Computed values

[rev-vdW-DF2] MoCl4* + SiH3* -> MoCl3* + SiH3Cl* on Si-terminated Mo5Si3 (110) (remark: the barrier may be far too high, as the path may not begin at the reactant's lowest pose; the path may not begin at the reactant's pose): Mo-Cl distance in the transition state (breaking bond) = 2.53 Å, Cl-Si distance in the transition state (forming bond) = 2.51 Å, magnitude of the transition state's imaginary frequency (rigid slab) = 37 cm-1, net Bader charge on the adsorbate in the transition state = -1.13 e, zero-point correction to the forward barrier = -0.06 eV
[rev-vdW-DF2] MoOCl4* + SiI3* → MoOCl3* + SiClI3* on Mo/Si-terminated t-MoSi2(110) (remark: close to its periodic image, so may depend on the cell's size): Mo-Cl distance in the transition state (breaking bond) = 2.79 Å, Cl-Si distance in the transition state (forming bond) = 2.77 Å, magnitude of the transition state's imaginary frequency (rigid slab) = 31 cm-1, net Bader charge on the adsorbate in the transition state = -2.39 e, zero-point correction to the forward barrier = 0.01 eV